Calculated properties

A surface Ir atom (bonded to H and 9 Ir; level with the adsorbate-free surface's top heavy atom; one of 4 alike) beside reacted GeH4 (split into GeH (on Ir) and 3 × H (on Ir)) on clean Ir(111) surface (at a coverage of 0.98/nm²) was studied in r2SCAN+rVV10 (remark: other products may be lower), where its r(Ir-H) equals 1.95 Å, its smallest bonded Ir–Ir distance equals 2.64 Å and its max. Ir-Ir bond distance equals 2.78 Å. Within r2SCAN+rVV10, monoclinic (P21/c) Hf0.5Zr0.5O2 with In on 6.25% of the cation sites and Ta on 6.25% of the cation sites (stress-free, one quasi-random Hf14Zr14In2Ta2O64 cell) (remark: not checked against measurements) is found to have an E − E_Pca2_1 of -32.2 meV per formula unit. the reaction CH2NH* → CHNH* + H* on Al/Rh-terminated RhAl(110) was studied in optB88-vdW//rev-vdW-DF2 (remark: not checked against measurements), where its reaction energy relative to isolated adsorbed species, without coadsorbate interactions equals -0.16 eV. Within LC-ωPBE-D3(BJ)/SMD//B3LYP-D4, Si–N bond cleavage by HF2⁻ at Si(NH2)2-NH in the Si(NH2)2NH(SiH2NH) ring (silicon nitride cluster model) in aqueous solution (with 3 extra explicit water molecules and 1 M etchant, via an associative route) (remark: this method missed its lab check; the change with temperature is unreliable; ωB97M-V's Si-N barriers are far below those from measured etch rates) is found to have a log10 of the pseudo-first-order Eyring rate constant per bond in s⁻¹ at 80 °C and 1 mol/L etchant of 5.7. The reaction O-H* + (O)2Si(OEt)2* → (O)3Si(OEt)* + EtOH (later ligand exchange; following O-H* + Si(OEt)4 → O-Si(OEt)3* + EtOH and then O-H* + O-Si(OEt)3* → (O)2Si(OEt)2* + EtOH; the grafted Si is bonded to two O of the surface) on amorphous SiO2 with a surface OH concentration of 4.1 per nm² (surface supercell of 1.45 nm²) was studied in transition-state theory on ωB97M-V//r2SCAN+rVV10 (remark: r2SCAN+rVV10 missed its lab check on barriers; may be largely strain; one patch of a glass that a learned potential made), where its log10 of the rate constant in s⁻¹ at 100 °C equals -11.4, its log10 of the rate constant in s⁻¹ at 200 °C equals -6.3, its log10 of the rate constant in s⁻¹ at 300 °C equals -3.0 and its log10 of the rate constant in s⁻¹ at 400 °C equals -0.7. Within HSE, trigonal RhGe4 (rhodium germanide) [P3_121, no. 152] (geometry optimized at the r²SCAN level) is found to have a G/A (ballistic) across (0001) of 0.282 ×10¹⁵ S/m², a G/A (ballistic) across (10-10) of 0.156 ×10¹⁵ S/m², a G/A (ballistic) across (11-20) of 0.154 ×10¹⁵ S/m² and a G/A (ballistic) across (10-11) of 0.208 ×10¹⁵ S/m². Within r²SCAN, interstitial C at the Si core of the basal 90° Shockley partial in SiC [P63mc] (4H polytype, Burgers vector 1/3⟨1-100⟩, line along ⟨11-20⟩, glide plane (0001), core structure: glide set, with the double-period reconstruction, one defect per 12.3 Å of line) (remark: this method missed its lab check in Si; the core shifts or is rebuilt, so it depends on the defects' spacing) is found to have a binding energy to the dislocation (positive = attractive) at a Fermi level 0.48 eV above the VBM of 3.60 eV and a binding energy to the dislocation (positive = attractive) at a Fermi level 2.4 eV above the VBM of 4.13 eV. Within RPBE on rescaled r2SCAN geometries, a free-standing 1.79 nm thick (100) film of Al [Fm-3m] (9 atomic layers, 300 K, current along [011]) (remark: not checked against measurements) is found to have a ballistic Landauer conductance per unit width at μ − E_F = -0.2 eV of 30.9 G₀/nm, a ballistic Landauer conductance per unit width at μ − E_F = -0.1 eV of 31.5 G₀/nm, a ballistic Landauer conductance per unit width at μ − E_F = +0.1 eV of 33.5 G₀/nm and a ballistic Landauer conductance per unit width at μ − E_F = +0.2 eV of 34.2 G₀/nm.